We ran SevenNet-0+D3(BJ) (machine-learned potential) on orthorhombic platinum tantalum selenide Pt$_3$Ta$_2$Se$_8$ [Pbam] ((001) biaxial strain, ε = -1%) and found that its ΔE vs. the undeformed cell is 1.227 meV atom⁻¹ and its direction-averaged in-plane stress σ$_{ip}$ (positive for tension) is -0.954 GPa.
When a two-dimensional (2D) nanosheet of nickel oxide NiO (+2% in-plane biaxial strain) is calculated with rigid-ion Morse (force field), the ΔE vs. the undeformed cell is 15.78 meV atom⁻¹ and the mean in-plane stress (σ$_{xx}$ + σ$_{yy}$)/2 (negative in compression) is 2.958 N/m.
We ran SevenNet-l3i5 (machine-learned potential) on tetragonal Zn$_3$P$_2$ (-0.8% uniaxial strain parallel to [100]) and found that its ΔE vs. the undeformed cell is 0.299 meV atom⁻¹ and its stress along the uniaxial loading direction (positive for tension) is -0.638 GPa.
When Hf4CoCu [C2/m] (-1.5% uniaxial strain along [010]) is calculated with MACE-MPA-0 (machine-learned potential), the ΔE vs. the undeformed cell is 1.943 meV atom⁻¹ and the stress along the uniaxial loading direction (positive for tension) is -2.272 GPa.
When rhombohedral magnesium zinc sulfide Mg$_6$ZnS$_7$ [R$\bar{3}$m] (+0.75% uniaxial strain parallel to [0001]) is calculated with MACE-MPA-0 (machine-learned potential), the ΔE vs. the undeformed cell is 0.384 meV atom⁻¹ and the stress along the uniaxial loading direction (positive for tension) is 0.932 GPa.
When monoclinic lead zirconium titanium oxide Pb$_3$ZrTi$_2$O$_9$ [Pm] (-1.5% strain along the [010] axis, no transverse cell relaxation) is calculated with PBEsol, the ΔE vs. the undeformed cell is 2.137 meV atom⁻¹ and the stress along the uniaxial loading direction (positive for tension) is -3.503 GPa.
We ran PET-OMAD-S (machine-learned potential) on W3Al [Immm] (+3.6% uniaxial strain along [001]) and found that its ΔE vs. the undeformed cell is 13.63 meV atom⁻¹ and its stress along the uniaxial loading direction (positive for tension) is 8.027 GPa.
We ran PET-OMat-S (machine-learned potential) on cubic perovskite KNiF$_3$ [Pm$\bar{3}$m] (-1.2% uniaxial strain parallel to [110]) and found that its ΔE vs. the undeformed cell is 0.595 meV atom⁻¹ and its stress along the uniaxial loading direction (positive for tension) is -1.187 GPa.
When monoclinic hafnium platinum silicide HfPt$_3$Si$_4$ [Pm] (+0.8% uniaxial strain parallel to [100]) is calculated with PET-MAD-S 1.6 (machine-learned potential), the ΔE vs. the undeformed cell is 0.514 meV atom⁻¹ and the stress along the uniaxial loading direction (positive for tension) is 1.273 GPa.
We ran rev-vdW-DF2 on γ-GeTe [Pnma] (+2% biaxial strain in the (001) plane) and found that its ΔE vs. the undeformed cell is 5.142 meV atom⁻¹ and its direction-averaged in-plane stress σ$_{ip}$ (positive for tension) is 1.439 GPa.
When tetragonal intermetallic Ru$_5$Cu$_2$Al$_7$ [P4/mmm] (under biaxial strain of +2.4% in the (001) plane, other dimensions fixed) is calculated with r2SCAN (remark: doubtful), the ΔE vs. the undeformed cell is 20.08 meV atom⁻¹.
When ZrMoP [P-62m] (+0.8% biaxial strain in the (0001) plane) is calculated with optB88-vdW (remark: doubtful: it includes the strain energy of another functional's geometry), the ΔE vs. the undeformed cell is -7.294 meV atom⁻¹.
When GeSi3O8 [C2] (-0.8% biaxial strain in the (100) plane) is calculated with PBEsol, the ΔE vs. the undeformed cell is 0.515 meV atom⁻¹ and the direction-averaged in-plane stress σ$_{ip}$ (positive for tension) is -0.329 GPa.
We ran PET-OMat-S (machine-learned potential) on orthorhombic TlInAsBr [Fmmm] ((100) biaxial strain, ε = +1%) and found that its ΔE vs. the undeformed cell is 0.702 meV atom⁻¹ and its direction-averaged in-plane stress σ$_{ip}$ (positive for tension) is 0.402 GPa.
We ran BLYP+D3(BJ) on Na4H3F [P4/mmm] (+1.5% shear strain between [110] and [001]) and found that its ΔE vs. the undeformed cell is 0.229 meV atom⁻¹ and its σ$_{shear}$ is 0.403 GPa.
We ran PET-OMat-S (machine-learned potential) on α-Si$_3$N$_4$ (-0.8% uniaxial strain parallel to [11$\bar{2}$0]) and found that its ΔE vs. the undeformed cell is 0.681 meV atom⁻¹ and its stress along the uniaxial loading direction (positive for tension) is -2.620 GPa.
When trigonal Sn$_2$Si$_5$Ge [P3m1] (+0.5% uniaxial strain parallel to [11$\bar{2}$0]) is calculated with MACE-MPA-0 (machine-learned potential), the ΔE vs. the undeformed cell is 0.161 meV atom⁻¹ and the stress along the uniaxial loading direction (positive for tension) is 0.429 GPa.
We ran PBEsol on orthorhombic Si$_7$C$_4$Ge$_3$ [Imm2] (under biaxial strain of -3.6% in the (001) plane, other dimensions fixed) (remark: doubtful) and found that its ΔE vs. the undeformed cell is 39.05 meV atom⁻¹.
When tetragonal BaTiO3 [P4mm] (+1% biaxial strain in the (110) plane) is calculated with rigid-ion Morse (force field) (remark: doubtful), the ΔE vs. the undeformed cell is 2.715 meV atom⁻¹ and the direction-averaged in-plane stress σ$_{ip}$ (positive for tension) is 3.342 GPa.
We ran PBEsol on hexagonal titanium aluminum nitride Ti$_4$AlN$_3$ [P6$_3$/mmc] (+3% strain along the [0001] axis, no transverse cell relaxation) and found that its ΔE vs. the undeformed cell is 11.12 meV atom⁻¹ and its stress along the uniaxial loading direction (positive for tension) is 10.73 GPa.
When tetragonal AlSiGeTaO$_8$ [I$\bar{4}$m2] ((001) biaxial strain, ε = -0.5%) is calculated with LDA, the ΔE vs. the undeformed cell is 0.836 meV atom⁻¹ and the direction-averaged in-plane stress σ$_{ip}$ (positive for tension) is -2.345 GPa.
When tetragonal barium calcium niobium oxide BaCaNb$_2$O$_6$ [P4/mmm] (+1.5% uniaxial strain parallel to [100]) is calculated with PET-MAD-S 1.6 (machine-learned potential), the ΔE vs. the undeformed cell is 2.660 meV atom⁻¹ and the stress along the uniaxial loading direction (positive for tension) is 4.229 GPa.
When orthorhombic tungsten molybdenum sulfide WMo$_3$S$_8$ [Pmm2] (under biaxial strain of +3% in the (010) plane, other dimensions fixed) is calculated with GFN1-xTB (tight binding) (remark: doubtful: it relaxed to a cell whose proportions differ from the given one's by over 8%), the ΔE vs. the undeformed cell is 19.10 meV atom⁻¹ and the direction-averaged in-plane stress σ$_{ip}$ (positive for tension) is 5.481 GPa.
We ran MACE-MPA-0 (machine-learned potential) on rhombohedral intermetallic RhCo [R$\bar{3}$m] (+0.8% uniaxial strain parallel to [0001]) and found that its ΔE vs. the undeformed cell is 0.897 meV atom⁻¹ and its stress along the uniaxial loading direction (positive for tension) is 2.748 GPa.